Computed values

ZnO (P63mc) with As on 2.78% of the Zn sites (1.2×10²¹ cm⁻³), periodic array of neutral dopants, at the undoped r2SCAN lattice, site symmetry m, no spin-orbit coupling by LAK on r2SCAN geometries (remark: the same calculation in HSE06 missed its lab check; another form is close in energy, and other methods may prefer it) -> Fermi level with the valence band maximum set to zero 2.689 eV, increase in the optical gap ΔEg,opt 1.362 eV, optical m* for n-type carriers 0.512 m_0, intraband plasma frequency 1.78 eV
wurtzite CdS (P63mc) with Cl on 6.25% of the S sites (1.2×10²¹ cm⁻³), periodic array of neutral dopants, at the undoped r2SCAN+rVV10 lattice, no spin-orbit coupling by LAK on r2SCAN geometries (remark: the same calculation in HSE06 missed its lab check) -> Fermi level with the valence band maximum set to zero 3.136 eV, increase in the optical gap ΔEg,opt 1.369 eV, optical m* for n-type carriers 0.516 m_0, intraband plasma frequency 1.83 eV
α-Ga2O3 (R-3c) with Ge on 3.12% of the Ga sites (1.3×10²¹ cm⁻³), periodic array of neutral dopants, at the undoped r2SCAN lattice, no spin-orbit coupling by TASK on r2SCAN geometries (remark: the same calculation in HSE06 missed its lab check) -> Fermi level with the valence band maximum set to zero 5.637 eV, optical m* for n-type carriers 0.449 m_0, intraband plasma frequency 1.99 eV
Ge-substituted cubic BN (F-43m) ([Ge] = 2.7×10²¹ cm⁻³, 3.12% of B sites), periodic neutral impurities, r2SCAN lattice of the undoped host, spin-orbit coupling neglected by TASK on r2SCAN geometries (remark: the same calculation in HSE06 missed its lab check) -> Fermi level with the valence band maximum set to zero 6.030 eV, optical m* for n-type carriers 0.426 m_0, intraband plasma frequency 2.93 eV
W-doped InGaZnO₄ (R3m, 6.25% of Ga sites, 7.7×10²⁰ cm⁻³), Ga and Zn separated into different layers, periodic neutral dopants, undoped r2SCAN lattice parameters, site sym. 3m, w/o SOC by r2SCAN (remark: the same calculation in HSE06 missed its lab check; another form is close in energy, and other methods may prefer it) -> Fermi level with the valence band maximum set to zero 2.760 eV, increase in the optical gap ΔEg,opt 1.016 eV, optical m* for n-type carriers 0.398 m_0, intraband plasma frequency 1.63 eV
Cl-substituted cubic SrTiO₃ (Pm-3m) ([Cl] = 2.1×10²¹ cm⁻³, 4.17% of O sites), periodic neutral impurities, r2SCAN lattice of the undoped host, spin-orbit coupling neglected by r2SCAN (remark: the same calculation in HSE06 missed its lab check; forms that distort the whole host were lower; the Fermi level is uncertain) -> Fermi level with the valence band maximum set to zero 2.604 eV
Te-substituted GaSb (F-43m, Sb-site dopant fraction 6.25%, dopant concentration 1.1×10²¹ cm⁻³), periodic doping, neutral charge state, lattice vectors held at pristine r2SCAN+rVV10 values, SOC off by LAK on r2SCAN geometries (remark: the same calculation in HSE06 missed its lab check; the sampled k-points may miss some valleys) -> Fermi level with the valence band maximum set to zero 1.321 eV, increase in the optical gap ΔEg,opt 0.615 eV, optical m* for n-type carriers 0.216 m_0, intraband plasma frequency 2.65 eV